Calculated properties

r2SCAN+rVV10 run on SrRh2P2 (P3221) finished: formation energy = -1.10 eV/atom
vdW-DF2 run on InAlO2 (P6_3/mmc) finished: formation energy = -2.35 eV/atom
r2SCAN+D3(BJ) run on BaInZn2Ge (Imm2) (remark: doubtful: it includes the strain energy of another functional's geometry) finished: formation energy = -0.41 eV/atom
MS2 run on Fe5Sn (P-3m1) (remark: doubtful: it includes the strain energy of another functional's geometry) finished: formation energy = -0.01 eV/atom